Calculations on the GaBNP(11-20) surface [P3m1] (6.4 Å film) with DFT-PBEsol yield a surface formation energy of 1.1 J/m2.
With DFT-r2SCAN, we obtain for the (10-10) surface of Ti2NiAl3 [P63/mmc] (8.8 Å film) (remark: doubtful) a surface formation energy of 1.8 J/m2.
With DFT-PBEsol, we obtain for InTiO<sub>2</sub> [C2/m] a θ<sub>D</sub> from elastic constants of 390.8 K.
With r2SCAN+D3(BJ), we obtain for YAuO<sub>2</sub> [R-3m] an electron band mass of 0.41 mₑ.
With DFT-PBEsol, we obtain for a (11-20)-oriented film of PtAu<sub>3</sub> (about 7 Å thick ({110} on the underlying cubic axes), with Li for the outermost Au) a work function of 3.4 eV.
Calculations on NaZr<sub>2</sub>TiF<sub>11</sub> [C2/m] with DFT-r2SCAN yield a lattice constant a of 9.206 Å, a cell length b of 6.783 Å and a lattice constant c of 7.842 Å.
Calculations on Au<sub>9</sub>Ag<sub>2</sub>Sn [P4/mmm] with r2SCAN+SOC yield an average DOS within approximately ±0.4 eV of the Fermi level of 0.335 states/eV per atom.
With DFT-HSE06, we obtain for Ga<sub>Al</sub><sup>0</sup> in Ga<sub>3</sub>AlP<sub>4</sub> [I2<sub>1</sub>2<sub>1</sub>2<sub>1</sub>] (32-atom cell) a calculated widest DOS gap near the Fermi level E<sub>F</sub> of 2.296 eV and a calculated HOMO-LUMO energy gap ΔE<sub>HL</sub> of 2.296 eV.
With PBEsol+D3, we obtain for the (010) surface of silicon carbide (SiC) [Amm2] (15.7 Å film) (remark: doubtful: it includes the strain energy of another functional's geometry) a surface formation energy of 2.7 J/m2. Measurements on SiC (phase not stated) find a mean surface energy of 2.8 J/m² (ceramic).
With DFT-HSE06, we obtain for the Hf<sub>3</sub>GaN(110) surface [Cmcm] (6.4 Å film) an average DOS within approximately ±0.2 eV of the Fermi level of 0.538 states/eV per atom.
With DFT-HSE06, we obtain for the CsKAgSb(110) surface [Ama2] (10.2 Å film) (remark: doubtful: it includes the strain energy of another functional's geometry) a surface formation energy of 0.4 J/m2.
Calculations on V<sub>Pd</sub><sup>0</sup> (site 3 of 5) in HfPd<sub>14</sub>Ag [P4/mmm] (32-atom cell, from the pure elements) with mBEEF (remark: doubtful: it includes the strain energy of another functional's geometry) yield a formation enthalpy of 1.4 eV.
Calculations on the (101) surface of Sr4CaZn [P4/mmm] (11.5 Å film) with WC yield a calculated energy gap of 0.0 eV.
With DFT-PBEsol, we obtain for LaB<sub>2</sub> [P6/mmm] a V/N of 13 Å³/atom.
With MACE-MPA-0 (machine-learned potential), we obtain for V<sub>Si</sub><sup>0</sup> (10-fold site) in Mn<sub>6</sub>B<sub>2</sub>Si [Immm] (36-atom cell, from the pure elements) a formation enthalpy of 1.9 eV.
Calculations on Sr<sub>Mn</sub> in cubic cesium manganese trichloride (1 in 8) with DFT-HSE06 yield a calculated widest DOS gap near the Fermi level E<sub>F</sub> of 5.039 eV, a calculated HOMO-LUMO energy gap ΔE<sub>HL</sub> of 5.039 eV, a M<sub>tot</sub> per cell of 5 μ_B and a largest atomic spin magnetic moment of 4.629 μ_B.
With DFT-PBEsol, we obtain for V<sub>Ti</sub><sup>0</sup> (site 3 of 4) in Ti<sub>6</sub>RuCu<sub>5</sub> [Cm] (36-atom cell) an average DOS within approximately ±0.4 eV of the Fermi level of 0.872 states/eV per atom.
With DFT-PBEsol, we obtain for RbKZn<sub>2</sub>P<sub>2</sub> [P-3m1] a hole effective mass (harmonic mean over directions) of 0.185 mₑ, a G<sub>H</sub> of 28.33 GPa, a VRH-averaged elastic modulus E of 68.87 GPa, a c<sub>11</sub> of 117.8 GPa and a c<sub>12</sub> of 33.05 GPa.
With DFT (LDA), we obtain for Ba<sub>4</sub>Cu<sub>8</sub>Te<sub>3</sub>Se<sub>5</sub> [Pm] a calculated energy gap of 0.4 eV.
Calculations on VMo<sub>3</sub>Ru<sub>12</sub> [Imm2] with HISS yield a calculated energy gap of 0.0 eV.
Calculations on a neutral O vacancy (next to 3 Mg and 1 Ti) in inverse spinel Mg2TiO4 [Imma] (28-atom cell) with DFT-r2SCAN yield a M<sub>tot</sub> per cell of 2 μ_B and a largest atomic spin magnetic moment of 0.331 μ_B.
Calculations on Pb<sub>Al</sub> in Fr<sub>2</sub>AlSb<sub>2</sub> [C2/c] (1 in 6) with DFT-r2SCAN yield an energy of substitution of 0.3 eV.
Calculations on BaZnAl<sub>2</sub> [R-3m] with DFT-PBEsol yield a V/N of 25 Å³/atom.
Calculations on Hf<sub>Nb</sub> (12-fold site) in Nb<sub>5</sub>Se<sub>4</sub> [I4/m] (1 in 15) with DFT-r2SCAN yield an average DOS within approximately ±0.4 eV of the Fermi level of 0.526 states/eV per atom.
Calculations on the CaLaSi<sub>2</sub>(001) surface [Cmcm] (9.8 Å film) with BLYP (remark: doubtful: it includes the strain energy of another functional's geometry) yield a surface formation energy of 0.7 J/m2.
With DFT-HSE06, we obtain for LiAgGa<sub>2</sub>S<sub>4</sub> [I-4] a c<sub>44</sub> of 33.75 GPa, a Poisson's ratio (Voigt–Reuss–Hill average) of 0.310, a speed of sound (longitudinal, polycrystalline) of 4.783 km s⁻¹, a transverse wave speed c<sub>T</sub> in a polycrystalline solid of 2.510 km s⁻¹ and a θ<sub>D</sub> from elastic constants of 303.3 K.
With DFT (LDA), we obtain for the Co<sub>2</sub>Cu<sub>5</sub>(100) surface [Immm] (4.9 Å film) a magnetic moment per atom of 0.5 μB/atom.
With DFT-HSE06, we obtain for V<sub>Zr</sub><sup>0</sup> (7-fold site) in Zr<sub>5</sub>Si<sub>4</sub> [P6<sub>3</sub>/mcm] (36-atom cell, Si-rich) (remark: doubtful: it includes the strain energy of another functional's geometry) a formation enthalpy of 2.6 eV.
Calculations on the Hf<sub>4</sub>Fe(100) surface [I4/m] (7.7 Å film) with HISS yield a calculated energy gap of 0.0 eV.
Calculations on Ta5Pd [P4/mmm] with DFT-PBEsol yield a c<sub>33</sub> of 279.3 GPa, a c<sub>44</sub> of 72.67 GPa, a Poisson's ratio (Voigt–Reuss–Hill average) of 0.371, a speed of sound (longitudinal, polycrystalline) of 4.246 km s⁻¹, a transverse wave speed c<sub>T</sub> in a polycrystalline solid of 1.920 km s⁻¹ and a θ<sub>D</sub> from elastic constants of 249.9 K.
With r2SCAN+SOC, we obtain for Al<sub>B</sub> in Ca<sub>2</sub>IrB [R3m] (1 in 13) an average DOS within approximately ±0.4 eV of the Fermi level of 0.550 states/eV per atom.
With DFT-HSE06, we obtain for Hf<sub>3</sub>TiAs<sub>4</sub> [P3m1] an average DOS within approximately ±0.2 eV of the Fermi level of 0.229 states/eV per atom.